Calculated properties

At the r2SCAN meta-GGA level, the (20-21) face of Ta-Cu compound Ta₄Cu₃ (space group P6/mmm) shows a work function of 4.14 eV.